## Cs2LiCeBr6 [Fm-3m]
r2SCAN+U results
density: 4.13 g/cm³
energy above competing phases: 1 meV/atom

## KBH4 (potassium borohydride) [Pm-3n]
DD-r2SCANH results
excess of the least direct gap over the band gap by DD-r2SCANH: 0.00 eV

## Rb2LiGaF6 [P-3m1]
hybrid DFT (HSE06) results
calculated least direct gap: 8.74 eV

## Ba3Ir(CN)3 [P63/m]
hybrid DFT (HSE06) results
calculated least direct gap: 1.71 eV